[DFT-LDA] TiSnO4 (Cmmm): V/N = 11.0 Å³/atom